According to r²SCAN+rVV10, C28H34 [P-1, No. 2] has a per-atom electron population of the occupied C(2p) states of 3.1, a VBM-referenced center of mass of the occupied C 2p partial DOS of -4.97 eV, a per-atom electron population of the occupied H(1s) states of 0.7 and a VBM-referenced center of mass of the occupied H 1s partial DOS of -5.12 eV.